Calculated properties

| formula | space group | case | functional | remark | ΔE relative to the P-6m2 ordered structure (75% unlike pairs) [meV per atom] |
|---|---|---|---|---|---|
| Al3Sc5N8 | P-6m2, #187 | P-6m2 order with 25% unlike pairs | DFT-LDA | doubtful: it includes the strain energy of another functional's geometry | -43.16 |